Se<sub>3</sub>SiTl<sub>2</sub> (space group No. 2), -0.8% biaxial strain in the (001) plane
functional: SevenNet-0 (machine-learned potential)
strain energy E<sub>s</sub>: 0.216 meV per atom
direction-averaged in-plane stress σ<sub>ip</sub> (positive for tension): -0.120 GPa

BaMgZnGa2 (space group I-4m2), +2% uniaxial strain along [110], other dimensions held
functional: MACE-MPA-0 (machine-learned potential)
strain energy E<sub>s</sub>: 1.780 meV per atom
axial stress under uniaxial loading (tensile positive): 1.135 GPa

BaSr3Zn2 (space group P4mm), +1% uniaxial strain along [001]
functional: SevenNet-0 (machine-learned potential)
strain energy E<sub>s</sub>: 0.305 meV per atom
axial stress under uniaxial loading (tensile positive): 0.233 GPa

Sr2AlNbO6 (space group I4/m), +1.2% uniaxial strain along [110]
functional: BEEF-vdW
remark: doubtful
strain energy E<sub>s</sub>: 1.045 meV per atom
axial stress under uniaxial loading (tensile positive): 2.428 GPa

zincblende InP (space group No. 216), +2.4% shear strain between [110] and [001]
functional: Vashishta (force field)
strain energy E<sub>s</sub>: 1.682 meV per atom
shear stress: 0.888 GPa

O<sub>6</sub>Ru<sub>2</sub>Sr (space group No. 162), -1.5% biaxial strain in the (0001) plane
functional: PET-MAD-S 1.6+D3(BJ) (machine-learned potential)
strain energy E<sub>s</sub>: 4.664 meV per atom
direction-averaged in-plane stress σ<sub>ip</sub> (positive for tension): -3.772 GPa

GeSi<sub>2</sub> (space group No. 119), -3% biaxial strain in the (001) plane
functional: GFN1-xTB (tight binding)
strain energy E<sub>s</sub>: 16.67 meV per atom
direction-averaged in-plane stress σ<sub>ip</sub> (positive for tension): -4.051 GPa

CdO<sub>5</sub>Zn<sub>4</sub> (space group No. 160), +2% biaxial strain in the (0001) plane
functional: r²SCAN
strain energy E<sub>s</sub>: 6.357 meV per atom
direction-averaged in-plane stress σ<sub>ip</sub> (positive for tension): 3.988 GPa

Ga<sub>3</sub>InN<sub>4</sub> (space group No. 38), +1% biaxial strain in the (001) plane
functional: PBEsol
strain energy E<sub>s</sub>: 1.391 meV per atom
direction-averaged in-plane stress σ<sub>ip</sub> (positive for tension): 2.064 GPa

MgMoN<sub>2</sub> (space group No. 194), +1% biaxial strain in the (0001) plane
functional: optB88-vdW
strain energy E<sub>s</sub>: 3.935 meV per atom
direction-averaged in-plane stress σ<sub>ip</sub> (positive for tension): 6.231 GPa

Ba<sub>2</sub>BiLaO<sub>6</sub> (space group No. 12), -3% uniaxial strain along [010]
functional: PET-OMAD-S+D3(BJ) (machine-learned potential)
strain energy E<sub>s</sub>: 5.576 meV per atom
axial stress under uniaxial loading (tensile positive): -3.628 GPa

GaAl2N3 (space group I-4m2), +0.8% uniaxial strain along [100]
functional: PBEsol
strain energy E<sub>s</sub>: 0.609 meV per atom
axial stress under uniaxial loading (tensile positive): 2.336 GPa

Al<sub>8</sub>As<sub>3</sub>P<sub>4</sub>Sb (space group No. 156), -2.25% uniaxial strain along [11-20]
functional: PBEsol
strain energy E<sub>s</sub>: 4.011 meV per atom
axial stress under uniaxial loading (tensile positive): -2.546 GPa

In4AsPSb2 (space group Cm), +3.6% shear strain between [010] and [100]
functional: vdW-DF3-opt2
strain energy E<sub>s</sub>: 2.216 meV per atom
shear stress: 0.637 GPa

Mg<sub>2</sub>S<sub>3</sub>TeZn<sub>2</sub> (space group No. 38), -1.2% uniaxial strain along [010]
functional: PBEsol
strain energy E<sub>s</sub>: 0.674 meV per atom
axial stress under uniaxial loading (tensile positive): -0.782 GPa

GeSi (space group No. 166), +1.5% biaxial strain in the (0001) plane
functional: WC
strain energy E<sub>s</sub>: 5.587 meV per atom
direction-averaged in-plane stress σ<sub>ip</sub> (positive for tension): 2.747 GPa